First-principles data

- fluorinated monoclinic HfO2(-111) surface (18.3 F/nm²), surface Hf atom (bonded to 4 F and O, and to 2 N of the adsorbate; 0.4 Å above the adsorbate-free surface's top heavy atom) beside intact adsorbed Ta(NMe2)5, 0.76 nm⁻² coverage: HSE06 ΔSCF on r2SCAN+rVV10 geometries (remark: its lab check passed, but had no case like this; the surface is metastable, as it has a lower form; its calibration, in a metal, may not carry over; a bond of the surface opens; less sure for a transition metal in a compound) E_B(Hf 4f7/2) (adsorbate-free surface E_vac = 0, calibrated to one experimental line) 24.66 eV